Computed values

r2SCAN predicts that LiCaSb (Pnma) has a volume of 24.6 Å³/atom. r2SCAN predicts that NiPt2In6 (I4/mmm) has a width of the hyperbolic range of photon energy of 0.00 eV, a chroma C* of 8, a lightness L* of 78, a redness a* of 8, a yellowness b* of 2 and a least plasma energy over polarisations of 6.63 eV. isotropic Eliashberg theory in r2SCAN gives LiLa2Mg16 (R3m) a superconducting temperature by isotropic Eliashberg theory in r2SCAN of 0.0 K. r2SCAN predicts that VTc4Si3 (I4/mcm) has a volume of 13.1 Å³/atom. HSE06 predicts that Pt3B8S14 (P-3) has a computed least direct gap of 1.95 eV and a computed band gap with spin-orbit coupling of 1.88 eV. r2SCAN+rVV10 predicts that TlAgBi2SnSe2S3 (R3m) has a bulk modulus of 54 GPa. r2SCAN gives Li2O2 (lithium peroxide) (P2_1/c) a magnetic moment of 0.00 μB/atom. r2SCAN gives BiScTe2 (R-3m) a volume of 30.3 Å³/atom. r2SCAN gives LuB3O6 (Cc) an electronic permittivity by r2SCAN of 2.97. r2SCAN predicts that NbGe2 (niobium digermanide) (Cmcm) has a magnetic moment of 0.00 μB/atom. r2SCAN+rVV10 gives Ir3Ga2S2 (R-3m) a shear modulus of 77 GPa and a Young's modulus of 199 GPa. r2SCAN predicts that YRh4Cd (F-43m) has a bulk modulus of 173 GPa. HSEsol gives CoFeSe2 (P-4m2) a computed band gap of 2.47 eV. r2SCAN predicts that AgZn2GaTe4 (I-42m) has a volume of 29.6 Å³/atom. HSE06 gives Pb3BiAuSeS4 (Cm) a computed band gap of 1.23 eV. the Boltzmann equation for a metal (on r2SCAN's electron-phonon coupling, with PBEsol's spin-orbit correction) gives HfTi2B6 (R-3m) (spin-orbit: if heavy) a phonon-limited resistivity at 300 K in r2SCAN, with any correction for spin-orbit coupling of 6.88 μΩ cm, a phonon-limited resistivity at 300 K along the best direction in r2SCAN, with any correction for spin-orbit coupling of 6.42 μΩ cm, a ratio of the highest to the lowest resistivity by direction in r2SCAN, with any correction for spin-orbit coupling of 1.25, a mean free path of electrons at 300 K in r2SCAN, with any correction for spin-orbit coupling of 36.9 nm, a Drude lifetime of the electrons at 300 K in r2SCAN, with any correction for spin-orbit coupling of 48.1 fs and a resistivity at 300 K of a square wire 8 nm wide in r2SCAN, with any correction for spin-orbit coupling of 30.2 μΩ cm. r2SCAN predicts that Cu3PS4 (I-42m) has a magnetic moment of 0.00 μB/atom. r2SCAN gives Au4Cd3Zn (Im-3m) a density of 13.66 g/cm³, an energy above competing phases of 37 meV/atom, a cohesive energy of 2.48 eV/atom and a states at Fermi level of 0.23 per eV per atom. r2SCAN gives a DyAlWO6(310) slab (Pna2_1) a surface energy of 1.06 J/m2. phonons alone in r2SCAN, at 300 K gives LiNi2P2 (I4/mmm) (spin-orbit: if heavy) a phonon-limited resistivity at 300 K in r2SCAN, with any correction for spin-orbit coupling of 20.83 μΩ cm and a mean free path of electrons at 300 K in r2SCAN, with any correction for spin-orbit coupling of 6.4 nm. r2SCAN gives WRe3C2 (P-6m2) a density of 18.12 g/cm³, an energy above competing phases of 14 meV/atom, a cohesive energy of 7.72 eV/atom and a states at Fermi level of 0.23 per eV per atom. r2SCAN+DMFT at 600 K predicts that Cu3NiO6 (Cmmm) (remark: with mostly assumed scattering) has a paramagnet's electronic thermal conductivity at 600 K by DMFT of 16.0 W/(m K) and a paramagnet's power factor at 600 K by DMFT of 0.1 μW/(cm K²). r2SCAN gives Ir4Si3As (Pm) a magnetic moment of 0.00 μB/atom. r2SCANh predicts that Ga4Al2P4S3 (Pmn2_1) (remark: without LO-TO splitting) has a highest zone-center phonon of 560 cm-1.